DFT results

InZn4Al2 in C2/m | GGA-PBEsol | ⟨d⟩ from the In site to its 20 NNs: 3.290 Å